Simulation summary

hybrid DFT (HSE06) predicts that the AuRbS2 (100) surface (Cmcm, No. 63) (thickness t = 5.7 Å) has a calculated band gap of 2.10 eV.
optB86b-vdW predicts that a sheet of HfTaS2TeSe has a calculated band gap of 0.00 eV.